DFT results

LDA predicts that a neutral Zr vacancy (next to 3 C and 3 N) in Zr7C2N5 (P-1) (28-atom cell, from the pure elements) (remark: doubtful: it includes the strain energy of another functional's geometry) has a ΔEf of 6.12 eV.
PET-OMat-S (machine-learned potential) predicts that a neutral Nb monovacancy (V_Nb) in ordered Ta0.6Nb0.4N (P-6m2) (40-atom supercell, referenced to the pure elements) has a ΔEf of 2.88 eV.
r2SCAN predicts that a neutral native Sn interstitial (Sn_i) in O2SnZn (P-1) (32-atom supercell, referenced to the pure elements) has a ΔEf of 1.86 eV.
PBEsol predicts that a neutral Sn monovacancy (V_Sn) (site 1 of 3) in ordered Sn0.1875Si0.8125 (Cm) (32-atom simulation cell, Si-rich chemical potentials) (remark: doubtful: it relaxed to a cell whose proportions differ from the given one's by over 8%) has a ΔEf of 2.52 eV.
PBEsol gives neutral interstitial B (B_i) in Co3Fe2Pd3 (P-4m2) (32-atom supercell, referenced to the pure elements) a ΔEf of 0.10 eV.
PBEsol gives a neutral Zr-on-Zn antisite defect (Zr_Zn) in Cu9Zn2Zr (C2/m) (36-atom supercell, referenced to the pure elements) a ΔEf of -1.14 eV.
r2SCAN predicts that a neutral Sn monovacancy (V_Sn) in Pd13Sn2 (P-1) (30-atom simulation cell, Pd-rich chemical potentials) has a ΔEf of 1.44 eV.
SOGGA predicts that a neutral Zn-on-Ru antisite in TiRuRhZn (P4mm) (32-atom cell, from the pure elements) (remark: doubtful: it includes the strain energy of another functional's geometry) has a ΔEf of -0.13 eV.